According to HISS, V_O–V_O in ordered Hf0.5Zr0.5O2 in Pc, No. 7 (on the O site with 2 Hf + 2 Zr neighbours at a mean 2.19 Å and the O site with 2 Hf + 2 Zr neighbours at a mean 2.19 Å, net spin 0 μB at charge 0 and 1 μB at charge -1, metastable configuration at charge 0) (remark: one charge is never the lowest (negative U); from an extrapolated curve; such barriers missed their lab check, and real ones can be far lower) has a classical capture barrier from the configuration-coordinate curves (electron capture at charge 0) of 0.00 eV.
According to DFT (r2SCAN), Ti_Si–Be_Si in 4H-carborundum (hk configuration on Si sites, total magnetic moment 1 μ_B for q = -1 and 0 μ_B for q = -2) (remark: such barriers missed their lab check, and real ones can be far lower) has a classical capture barrier from the configuration-coordinate curves (electron capture at charge -1) of 0.57 eV.
According to DFT (r2SCAN), Zr_Si–S_O in quartz (silicon(IV) oxide) in P3_221, No. 154 (total magnetic moment 1 μB for q = +1 and 0 μB for q = 0) (remark: it has rearranged away from the named sites; one vibration describes it poorly; such barriers missed their lab check, and real ones can be far lower) has a classical capture barrier from the configuration-coordinate curves (hole capture at charge 0) of 0.00 eV and a Marcus capture barrier (hole capture at charge 0) of 0.00 eV.
According to HISS, Zn_Ga–In_Ga in GaN (gallium mononitride) (total magnetic moment 1 μB for q = 0 and 0 μB for q = -1) (remark: the carrier changes its orbital on the way; such barriers missed their lab check, and real ones can be far lower) has a classical capture barrier from the configuration-coordinate curves (electron capture at charge 0) of 1.53 eV, a Marcus capture barrier (electron capture at charge 0) of 2.39 eV and a Marcus capture barrier (hole capture at charge -1) of 0.00 eV.
According to DD-r2SCAN, the point defect Sr_Zr in monoclinic zirconium(IV) oxide in P2_1/c, No. 14 (total magnetic moment 1 μB for q = -1 and 0 μB for q = -2) (remark: one charge is never the lowest (negative U); the host also self-traps holes; from an extrapolated curve; such barriers missed their lab check, and real ones can be far lower) has a classical capture barrier from the configuration-coordinate curves (hole capture at charge -2) of 0.00 eV and a Marcus capture barrier (hole capture at charge -2) of 0.00 eV.
At the DFT (r2SCAN) level, V_O–Ba_Hf in m-hafnium(IV) oxide (3-fold Hf-coordinated O site, mean distance 2.08 Å, total magnetic moment 1 μB for q = -1 and 0 μB for q = -2) (remark: such barriers missed their lab check, and real ones can be far lower) shows a classical capture barrier from the configuration-coordinate curves (electron capture at charge -1) of 0.13 eV and a Marcus capture barrier (electron capture at charge -1) of 0.13 eV.
According to hybrid DFT (HSE06), Sn_In–N_O in InGaZnO4 (indium gallium zinc oxide) in P2/m, No. 10 (with cation ordering, the In site having 6 O at 2.19 Å on average and the O site 1 Ga + 3 In at 2.15 Å on average, spin moment 1 μB at charge +3 and 2 μB at charge +2, metastable form taken at charge +2) (remark: it has rearranged away from the named sites; one charge is never the lowest (negative U); the pair isn't bound at some charges; one vibration describes it poorly; from an extrapolated curve; such barriers missed their lab check, and real ones can be far lower) has a classical capture barrier from the configuration-coordinate curves (electron capture at charge +3) of 0.18 eV, a Marcus capture barrier (electron capture at charge +3) of 0.16 eV and a Marcus capture barrier (hole capture at charge +2) of 0.53 eV.
According to hybrid DFT (HSE06), the point defect Fe_i in α-aluminum(III) oxide (spin state with total moment 2 μB for defect charge +2 and 3 μB for defect charge +1, metastable form of the defect at charge +2) (remark: a lower electronic state was found; from an extrapolated curve; such barriers missed their lab check, and real ones can be far lower) has a classical capture barrier from the configuration-coordinate curves (hole capture at charge +1) of 1.22 eV.